HSE06 gives a neutral Ga vacancy (4-fold site) in Ga₂VO₄ [Imma, No. 74] (28-atom supercell, referenced to the pure elements) (remark: doubtful: it includes the strain energy of another functional's geometry) a formation energy of 1.29 eV.

optPBE-vdW gives neutral antisite Ge on the Ni sublattice in RuNiBaGe₂ [I4̄m2, No. 119] (25-atom supercell, referenced to the pure elements) (remark: doubtful: it includes the strain energy of another functional's geometry) a formation energy of 1.77 eV.

HSE06 gives a neutral C vacancy (site 2 of 3) in Ti3V2C5 [C2/m] (30-atom cell, from the pure elements) (remark: doubtful: it includes the strain energy of another functional's geometry) a formation energy of -0.01 eV.

SevenNet-l3i5 (machine-learned potential) predicts that a neutral Ga vacancy (site 1 of 3) in AlGa₃P₂Sb₂ [Pm, No. 6] (32-atom supercell, referenced to the pure elements) has a formation energy of 1.41 eV.